Simulation summary

At the r2SCAN+rVV10 level, tris(tert-butoxy)(hydroxy)silane adsorbed on a full inhibitor layer of (dimethylamino)trimethylsilane (bound by SiMe3(NMe2) → SiC5H14N* + ½ H2; 2.0 per nm²), less one molecule per cell, on pristine W(110) (in-plane cell area 1.48 nm²) shows a shortest distance from the molecule's H to the surface's W of 2.76 angstrom, a precursor Si height above the top non-hydrogen atom of the undisturbed layer of -0.3 angstrom and a q_Bader of the adsorbed molecule of -0.17 e.